Computed values

formula; symmetry; case; functional; remark; result
amorphous SiO2 with a surface OH density of 4.1 nm⁻²; -; "C atom (bonded to 3 H and N; one of 8 alike) of intact adsorbed Zr(NMe2)4, coverage 0.69 per nm²"; PBEsol ΔSCF on r2SCAN+rVV10 geometries; "its lab check passed, but had no case like this; one small patch, and a learned potential made the glass; the surface is metastable, as it has a lower form; at best metastable, as a reacted form is lower"; C 1s XPS binding energy referred to the vacuum level of the surface before adsorption and calibrated to a single measured peak 290.65 eV
originally adsorbate-free (101) facet of anatase TiO2 after an uptake of 5.2 HF per nm²; -; 1.16 nm² cell; rev-vdW-DF2//r2SCAN+rVV10; -; vacuum level shift relative to the unmodified surface, referenced to the electrostatic potential deep in the slab 0.13 eV
HCHO adsorbed on Cu(111); -; -; detailed balance with unit sticking on r2SCAN+rVV10//rev-vdW-DF2; the same calculation in rev-vdW-DF2 missed its lab check on binding energies; "log10 k_des (s⁻¹) at 200 °C 10.8; log10 k_des (s⁻¹) at 300 °C 11.7; log10 k_des (s⁻¹) at 400 °C 12.4"
F-terminated Si0.5Ge0.5(100)-(2×1) surface with one F per dimer atom; -; "etch step (*Ge)2SiF2 + F2(g) → (*Ge)SiF3 + *GeF (F2 breaking the Si-Ge back bond; once the site has reacted with 1 F2), at a site where one Si atom starts bonded to F at 1.58, F at 1.59, Ge at 2.37, Ge at 2.37 Å, 1.22 nm² cell"; RPBE//r2SCAN+rVV10; "not checked against measurements; one random arrangement of the alloy"; "binding energy of the reactant on the surface before reaction (negative if bound) 0.17 eV; ΔE from the separated reactants to the product -5.87 eV; reaction energy ΔE = E(product) − E(separated reactants), most favorable site found -6.13 eV"
4-layer stack of H-MoTe2 in AbA CaC AcA CaC stacking; -; sites lettered from the bottom, anions in capitals; rev-vdW-DF2 with spin-orbit coupling; not checked against measurements; "fraction of the CBM probability density in layer 1 from the bottom 7 %; fraction of the CBM probability density in layer 2 from the bottom 31 %; fraction of the CBM probability density in layer 3 from the bottom 43 %; fraction of the CBM probability density in layer 4 from the bottom 19 %"
dissociative attachment process e + GaCl(OH2) → Cl⁻ + Ga(OH2) in the gas phase; -; -; ωB97M-V//ωB97X-D3(BJ); not checked against measurements; thermochemical threshold Eth(0 K) 1.29 eV
O-transfer step from adsorbed CH3C(O)O to the Ir(111) surface, CH3C(O)O* → CH3CO* + O*; -; -; harmonic transition-state theory on r2SCAN+rVV10//rev-vdW-DF2; the same calculation in rev-vdW-DF2 missed its lab check on barriers; "log10 kf(200 °C) in s⁻¹ -2.3; log10 kf(300 °C) in s⁻¹ 0.2; log10 kf(400 °C) in s⁻¹ 2.0; log10(k_rev/s⁻¹) at 300 °C, per site at unit coverages 3.2"
self-trapped hole center in the peroxide configuration (q = +2) in a low-density (4.75 g/cm³) a-InGaZnO4 model; -; on atoms within a few Å of an O site at the top of the valence band, originally bonded to Zn at 1.85 Å, Zn at 1.91 Å, In at 2.08 Å; DFT-r2SCAN; "a learned potential made the glass; not checked against measurements, and a related check on crystals missed; one site in one model; includes a lasting rearrangement of the glass; the holes would rather be in the valence band"; "trap depth Ec − Et (+2/0) 1.87 eV; trap level Et − Ev (+2/0) -0.29 eV"
Si2H6/NiSi(010), clean surface, Pnma setting (b shortest); -; coverage 0.89 per nm², intact; r2SCAN+rVV10; "the thin slab distorts; the surface is metastable, as it has a lower form; at best metastable, as a reacted form is lower in r2SCAN+rVV10"; "E_def(surface) 0.80 eV; deformation energy of the adsorbate 2.48 eV; interaction energy of the deformed adsorbate and surface -5.18 eV; non-local dispersion part of the adsorption energy -0.39 eV"
Hf0.5Zr0.5O2:Ti (Pca2₁, Ti on 6.25% of cation sites); -; clamped to the polar phase's (001) plane at -2% biaxial strain, in its own lowest orientation, one quasi-random Hf15Zr15Ti2O64 cell; r2SCAN+rVV10; not checked against measurements; "minimum pseudocubic lattice parameter 4.918 Å; intermediate pseudocubic lattice parameter 5.138 Å; length of the longest pseudocubic cell edge 5.259 Å"
gas-phase reaction Hf(CH3O)(MeCp)2(CH3) + SiH(NH2)3 → HfH(CH3O)(MeCp)2 + Si(CH3)(NH2)3; -; "second reactant: a molecular model of a hydride on nitride; surface modeled: silicon nitride"; ωB97X-D3(BJ); -; "newly formed Hf–H bond distance in product 1 1.85 Å; Mayer bond order of the new Hf-H bond in the first product 0.96; Hirshfeld charge of Hf in the first product 0.49 e; new Si–C bond length in the second product 1.87 Å; BO_Mayer(Si–C) of the new bond in product 2 1.12; charge on the silicon centre in the second product by Hirshfeld partitioning 0.45 e"
SiHMe3 adsorbed on hydroxylated monoclinic HfO2(-111), with 2.3 terminal OH, 2.3 bridging OH and 2.3 H2O per nm²; -; coverage 0.76 per nm², intact; HSE06-D3//r2SCAN+rVV10; not checked against measurements; adsorption energy (negative if bound) -0.80 eV
conversion of adsorbed BH3 and adsorbed iodine into adsorbed BH2 and adsorbed HI on Mo(321); -; -; RPBE//rev-vdW-DF2; not checked against measurements; reaction energy relative to isolated adsorbed species, without coadsorbate interactions 1.75 eV
wurtzite AlN with Sr on 4.17% of the cation sites and Ti on 4.17% of the cation sites; -; stress-free, one quasi-random Al44Sr2Ti2N48 cell; DFT (LDA); not checked against measurements; "unit-cell parameter a 3.132 Å; c-axis lattice parameter 4.981 Å"
BO* dissociation to B* and O* on the Al/Ni-terminated NiAl(110) surface; -; -; harmonic transition-state theory on RPBE//rev-vdW-DF2; the barrier may be too low, as DFT didn't follow the whole path; "log10 kf(200 °C) in s⁻¹ -4.9; log10 kf(300 °C) in s⁻¹ -1.9; log10 kf(400 °C) in s⁻¹ 0.2; log10(k_rev/s⁻¹) at 300 °C, per site at unit coverages 6.6"
β-ZrF4(100) with one added ZrF4 unit; -; reaction Zr* + F* + CH4(g) → Zr(CH3)* + HF(g) at the added Zr atom (originally bonded to 6 F), 1.54 nm² cell; r2SCAN+rVV10; not checked against measurements; reaction energy of the ligand's uptake 2.41 eV
SiH3SiH2(ads) → SiH3(ads) + SiH2(ads) on Ru(0001); -; -; RPBE//rev-vdW-DF2; "not checked against measurements; an adsorbate has partly split"; reaction energy relative to isolated adsorbed species, without coadsorbate interactions -0.17 eV
p(2×2) asymmetric-dimer reconstruction of clean Si(100); -; N atom (bonded to 2 C, and to Si of the surface) of intact adsorbed pyridine, coverage 0.85 per nm²; PBEsol ΔSCF on r2SCAN+rVV10 geometries; less sure, as electrons probably drifted into a level that the hole pulls down; N 1s XPS binding energy referred to the vacuum level of the surface before adsorption and calibrated to a single measured peak 405.34 eV
amorphous Ga2O3; -; "O atom (bonded to 4 Ga; to 3 Ga without the defect; 2.13 Å from the defect) at an O vacancy (charge +2; the missing O was bonded to 3 Ga; nearest metals Ga at 1.8 Å, Ga at 2.2 Å, Ga at 2.4 Å, Ga at 2.4 Å and Ga at 3.2 Å)"; DFT-r2SCAN; "not checked against measurements; a learned potential made the glass; includes a lasting rearrangement of the glass; without the cell's charged background, about 0.2 eV higher per unit of positive charge; with the core hole its sign may differ"; "initial-state O 1s core-level shift (CLS) from the mean O binding energy in the defect-free film 0.62 eV; initial-state oxygen 1s core-electron binding energy minus that of the same atom without the defect 0.55 eV"
the gas-phase dissociative ionization e⁻ + HtBu-amd → tBu-amd + H⁺ + 2 e⁻; -; parent molecule: N,N'-di-tert-butylacetamidine; B2GP-PLYP-D3(BJ)//ωB97X-D3(BJ); this method's mean absolute error is over its lab check's limit; thermochemical threshold Eth(0 K) 17.79 eV
W(110)/amorphous Al2O3/W(110) MIM structure; -; interface 2; DFT-PBEsol; "one small model of the interface; the same calculation in HSE06 failed its lab check"; metal/oxide electron barrier height 0.73 eV
molybdenum nitride (Mo2N); I41/amd, No. 141; freestanding nanowire (growth direction [100], diameter 0.46 nm), 6 atoms per repeat, as Mo4N2; DFT-r2SCAN; "magnetic here, unlike the bulk, perhaps spuriously; another spin state competes"; "largest local magnetic moment on any atom 0.09 μB; lowest signed atom-resolved magnetic moment (positive along the largest moment) -0.01 μB; net magnetic moment per 6-atom cell (sum of atomic moments) 0.16 μB"
β-Si3N4; P63/m, No. 176; H_i–Mg_Si, charge 0, spin 1/2, about Cs symmetry, nucleus: Si with 4 N at 1.72 to 1.74 Å, 1.74 Å from the atom with the most spin; DFT-HSE06; the isotropic part lacks core polarization; "isotropic hyperfine constant a(²⁹Si) 27.4 MHz; anisotropic HF interaction constant b for ²⁹Si (defined by A∥ = a + 2b) -0.22 MHz"
2H-WSe2; P63/mmc; Cu on W's site, in the growth that favours it most, with chemical potentials relative to the elements of -0.31 eV for Cu and -1.7 eV for W; r2SCAN+rVV10 with HSE06 band edges; not checked against measurements; "formation energy (charge +1, Fermi level at VBM) 3.13 eV; formation energy (charge 0, Fermi level at VBM) 3.19 eV; formation energy (charge -1, Fermi level at VBM) 3.82 eV; formation energy (charge -2, Fermi level at VBM) 4.98 eV; formation energy (charge -3, Fermi level at VBM) 6.65 eV; defect formation enthalpy with the Fermi energy at midgap 3.07 eV"
B1 MgO; -; point defect F_i; r2SCAN with HSE06 band edges; "a lower state may be missing; the guest may have taken a host atom's site; a further charge may be stable"; highest thermodynamically stable charge state 1 e
gaseous benzaldehyde; -; "C atom (bonded to H and 2 C; C-C 1.38 to 1.40 Å; one of 2 alike), isolated molecule"; r2SCAN+rVV10; -; d(C–H) 1.08 Å
nitrogen vacancy near the Si4O5N2/Si(001) interface; -; 3.0 Å into the amorphous Si4O5N2 from interface 2, at a site bonded to 3 Si, Fermi level at the VBM of Si, against N2 molecules; DFT-r2SCAN; "one site in one model; probably a metastable form; not checked against measurements"; ΔEf, charge state 0 4.64 eV
tetragonal HfO2 in P42/nmc with Al at 12.5% and Ti at 6.25% of the cation sites and O vacancies at 3.12% of the O sites for charge neutrality; -; stress-free, one quasi-random Hf26Al4Ti2O62 cell; r2SCAN+rVV10; the tetragonal cell is distorted, and is tetragonal only on average; "⟨Z*⟩ of Al 3.09 e; ⟨Z*⟩ of Hf 5.16 e; ⟨Z*⟩ of Ti 4.93 e; ⟨Z*⟩ of O -2.52 e"
lutetium ruthenium germanide (LuRuGe); Pnma, No. 62; r2SCAN structure, axes b < a < c; DFT-HSE06; -; "G/A (ballistic) across (001) 0.465 ×10¹⁵ S/m²; G/A (ballistic) across (100) 0.323 ×10¹⁵ S/m²; G/A (ballistic) across (010) 0.625 ×10¹⁵ S/m²; G/A (ballistic) across (110) 0.560 ×10¹⁵ S/m²; G/A (ballistic) across (101) 0.407 ×10¹⁵ S/m²; G/A (ballistic) across (011) 0.605 ×10¹⁵ S/m²"
otherwise H-passivated 4H-SiC(11-20); -; "reaction C3H8(g) → CH(CH3)2* + H* (dissociative adsorption; CH(CH3)2 goes to the Si atom and H to the C atom) at two bonded surface atoms (bare Si and bare C), 1.07 nm² cell"; HSE06-D3(BJ)//r2SCAN+rVV10; "r2SCAN+rVV10 missed its lab check on barriers; a lower path may exist"; "transition-state energy relative to the adsorbed state 1.32 eV; ETS − E(separated reactants) 0.83 eV; reverse reaction barrier 3.37 eV; maximum uphill energy along the reaction pathway, from any state to any later one 1.32 eV"
dissociative attachment process e + ZrCl2(NH2)2 → Cl⁻ + ZrCl(NH2)2 in the gas phase; -; -; ωB97M-V//ωB97X-D3(BJ); not checked against measurements; thermochemical threshold Eth(0 K) 1.51 eV
strontium rhodium arsenide (SrRh6As4); P-6m2, No. 187; r2SCAN structure; r2SCAN + SOC + Boltzmann transport with a constant relaxation time; "the same calculation in r2SCAN missed its lab check on Hall coefficients for a constant mean free path; a component's sign depends on the scattering that is assumed"; "ordinary low-field Hall coefficient RH for B ∥ a at 295 K (negative for electrons) -1.85 ×10⁻¹⁰ m³/C; weak-field ordinary Hall constant at 295 K for a c-axis field (positive if hole-like) 1.00 ×10⁻¹⁰ m³/C; ordinary Hall effect (OHE) coefficient averaged over orientations at 295 K (weak field, negative for electrons) -0.901 ×10⁻¹⁰ m³/C"